Calculated properties

HfSbY in #129
functional: HSE12s
density of states within about 0.2 eV of the Fermi level: 0.684 states/eV per atom

Pt2ZnGa2, (100) film, about 14 Å thick (on the ordered crystal's own axes), with In for the outermost Ga
functional: DFT (PBEsol)
density of states within about 0.2 eV of the Fermi level: 0.355 states/eV per atom

Fe2MnNi3 in #129, (100) facet, d_slab = 3.5 Å
functional: DFT (PBEsol)
density of states within about 0.2 eV of the Fermi level: 1.029 states/eV per atom
largest spin moment on one atom: 3.854 μB

BaCa6 in R-3, (10-10) surface, 14.2 Å film
functional: optPBE-vdW
density of states within about 0.2 eV of the Fermi level: 1.445 states/eV per atom